According to PET-OMat-S (machine-learned potential), Bi substituting for Sn in La9AlSn2 (P4/mmm) (1 in 4) has an energy of substitution of -0.05 eV.
According to HSE06, the Si(In) defect (6-fold site) in Ba2In2O5 (barium indium oxide) (Ima2, No. 46) (1 in 8) (remark: doubtful: it includes the strain energy of another functional's geometry) has an energy of substitution of -1.60 eV.
According to HSE06, the Zr(Ti) defect in L12 TiIr3 (1 in 8) (remark: doubtful: it includes the strain energy of another functional's geometry) has an energy of substitution of 0.02 eV.
At the r2SCAN level, As substituting for S (site 1 of 3) in Zn6S3SeTe2 (P1) (1 in 6) (remark: doubtful) shows an energy of substitution of 2.08 eV.
At the PET-MAD-S 1.6 (machine-learned potential) level, the Cd(Ga) defect in Ba-Mg-Ga compound BaMgGa (P4/nmm, No. 129) (1 in 8) shows an energy of substitution of 0.37 eV.
At the LDA level, the Pt(Pd) defect (site 2 of 3) in Ba2Pd4SbBi3 (C222, No. 21) (1 in 12) (remark: doubtful: it includes the strain energy of another functional's geometry) shows an energy of substitution of 0.16 eV.
According to PBEsol, the Cd(Ti) defect in NiAs-type TiSe (1 in 18) has an energy of substitution of 3.16 eV.
According to PBEsol, Zn substituting for Si in Sc5Si2Bi (Fmmm) (1 in 8) has an energy of substitution of 1.28 eV.
According to r2SCAN, the Zn(In) defect (site 1 of 4) in Rh-In compound RhIn5 (Pmma, No. 51) (1 in 20) has an energy of substitution of 0.07 eV.
At the HSE06 level, the Ga(Al) defect in Y-Cu-Zn-Al compound Y2Cu3Zn4Al (P-4m2, No. 115) (1 in 4) shows an energy of substitution of -0.07 eV.
According to HSE06, the Rh(Co) defect in AuCoS2 (gold cobalt sulfide) (P63/mmc, No. 194) (1 in 8) has an energy of substitution of -0.35 eV.
At the r2SCAN level, Ta substituting for Nb (3-fold site) in LiBa5Nb4O15 (R-3m) (1 in 4) (remark: doubtful) shows an energy of substitution of -0.59 eV.
According to LDA, the Al(Si) defect in Sc3Si2 (scandium silicide) (P4/mbm, No. 127) (1 in 12) (remark: doubtful: it includes the strain energy of another functional's geometry) has an energy of substitution of 1.16 eV.
According to PBEsol, the Rh(Au) defect in Au (Im-3m, No. 229) (1 in 32) has an energy of substitution of 0.60 eV.
According to optPBE-vdW, the Pd(Hf) defect in rock salt HfC (1 in 16) has an energy of substitution of 5.37 eV.
At the PBEsol level, the Mg(Si) defect in hexagonal YSi2 (1 in 16) shows an energy of substitution of 0.30 eV.
At the HSE06+D3(BJ) level, P substituting for As in TeAsI (C2/m) (1 in 12) shows an energy of substitution of 0.44 eV.
According to LDA, the As(S) defect (next to 1 Ag, 2 Cr and 1 Ti) in AgCrTiS4 (silver chromium titanium sulfide) (I212121, No. 24) (1 in 16) (remark: doubtful: it includes the strain energy of another functional's geometry) has an energy of substitution of 1.99 eV.
At the PET-OMAD-S (machine-learned potential) level, the Bi(Mo) defect in W2TiMoTe8 (tungsten titanium molybdenum telluride) (P1, No. 1) (1 in 4) (remark: doubtful: it includes the strain energy of another functional's geometry) shows an energy of substitution of 2.09 eV.
According to PET-OMat-S (machine-learned potential), the Sb(Ti) defect in HfGa2-type TiAl2 (1 in 8) has an energy of substitution of 2.63 eV.
According to rMS-RPBEl, Mo substituting for Sb in Hf4C2SbTe (P-6m2) (1 in 4) (remark: doubtful: it includes the strain energy of another functional's geometry) has an energy of substitution of 2.59 eV.
According to PET-OMat-S (machine-learned potential), the Sb(Se) defect (next to 1 Mo and 2 Ti) in a sheet of Ti2ZrMoSe8 (titanium zirconium molybdenum selenide) (1 in 16) has an energy of substitution of 1.48 eV.
At the HSE06 level, the Bi(Ti) defect in TiSi2 (titanium silicide) (P3212, No. 153) (1 in 9) shows an energy of substitution of 5.50 eV.
According to r2SCAN, the Si(Ge) defect (4-fold site) in Ca2CuZn4Ge3 (calcium copper zinc germanide) (C222, No. 21) (1 in 9) has an energy of substitution of 0.11 eV.